Computed values

Task: estimate the r2SCAN+rVV10 result for antipolar orthorhombic (Pbca) ZrO2 with Lu on 3.12% of the cation sites and Ta on 3.12% of the cation sites (stress-free, one quasi-random Zr30LuTaO64 cell).
Answer: effective coordination number of O 3.4 and mean bond length of O 2.145 Å

Q: What does a collision-limit estimate on ωB97M-V//PBE0-D3(BJ) give for the gas-phase reaction TiF3Cl → TiF2Cl + F (remark: not checked against measurements)?
A: The log10 of an upper bound on the high-pressure rate constant in s⁻¹ (200 °C) is -40.5, the log10 of an upper bound on the high-pressure rate constant in s⁻¹ (300 °C) is -30.3 and the log10 of an upper bound on the high-pressure rate constant in s⁻¹ (400 °C) is -23.2.

Q: What does r2SCAN+rVV10//rev-vdW-DF2 give for the reaction CH2C(CH)CH2* + O* → CH2C(C)CH2* + OH* on Ru(10-15) (remark: the same calculation in rev-vdW-DF2 missed its lab check)?
A: The activation barrier from the separately adsorbed reactants is 1.67 eV.

Q: What does r2SCAN+rVV10 give for an m-ZrO<sub>2</sub> (101) slab in vacuum (P21/c, 5 cation layers) (bare) (remark: not checked against measurements)?
A: The surface energy (mean of both faces) is 1.91 J/m², the energy relative to the bulk monoclinic (P21/c) phase is 990.7 meV per cation and the magnitude of the difference between its faces' vacuum levels is 0.00 eV.

Q: What does DFT (r2SCAN) give for one additional F atom incorporated in an amorphous Ti<sub>37</sub>Al<sub>27</sub>C<sub>36</sub> matrix (in one cell, at the most stable site, with nearby atoms Al 1.82, Ti 2.12, Ti 2.16 Å away) (remark: a learned potential made the glass)?
A: The Bader charge of F is -0.93 e, the rough partial volume of F is 4.1 Å³ and the largest displacement of a host atom (one of Ti) is 0.51 Å.

Task: estimate the hybrid DFT (HSE06) result for free-standing 2H-MoTe<sub>2</sub> monolayer with Co at the Te site (remark: a hybrid suits the metal reservoir poorly; not checked against measurements).
Answer: formation energy when neutral (from hcp Co and solid Te) 2.70 eV

Task: estimate the scalar-relativistic r2SCAN result for an isolated neutral Ir–Hg atom pair (lowest electronic state found).
Answer: energy of the next electron configuration found above the lowest (0.45 Å apart) 0.78 eV, energy of the next electron configuration found above the lowest (0.9 Å apart) 0.42 eV, energy of the next electron configuration found above the lowest (1 Å apart) 0.29 eV, energy of the next electron configuration found above the lowest (1.1 Å apart) 0.94 eV, energy of the next electron configuration found above the lowest (1.2 Å apart) 0.44 eV and energy of the next electron configuration found above the lowest (1.3 Å apart) 0.68 eV

Task: estimate the r2SCAN+rVV10 result for a single K atom on free-standing graphene with a divacancy co-doped by N and O alternating over its 4 rim sites (remark: this method missed its lab check).
Answer: binding energy (at its deepest site, against the free atom, positive if bound) 2.72 eV, energy relative to bulk K (at its deepest site) -1.80 eV and energy relative to an adatom on the pristine sheet (at its deepest site) -1.26 eV